Compound; Space group; Method; Remark; Formation energy from the elements [eV per atom]
TiV₂SiC₄; Pmm2; r²SCAN; -; -0.1
Na2MgSnSe4; I-4; PET-OMAD-S (machine-learned potential); doubtful: it relaxed to a cell whose proportions differ from the given one's by over 8%; -0.9
ScIn₃S₆; R3; WC; doubtful: it includes the strain energy of another functional's geometry; -0.9
Ca₂InSbO₆; C2/m; MACE-MPA-0 (machine-learned potential); -; -2.3
LuAuSTe; R-3m; MS-B86bl; doubtful: it includes the strain energy of another functional's geometry; -1.0
YScIn2N4; P2/m; r²SCAN; -; -1.0
CoPt₂; Immm; GGA-PBEsol; -; 0.0
Zr6ScGa2N3; C2/m; BEEF-vdW; -; -1.0